DFT results

O vacancy near the interface of monoclinic-phase ZrO2(001) on an amorphous SiO2 layer, z = 0.6 Å into a-SiO2 (z = 0 at interface 1), bonding neighbors: 1 Si, 1 Zr / DFT (r2SCAN) (remark: one site in one model; shallow levels aren't counted) / stable charge with the Fermi level at the VBM of monoclinic ZrO2 2 e / stable charge with the Fermi level at the CBM of monoclinic ZrO2 0.00 e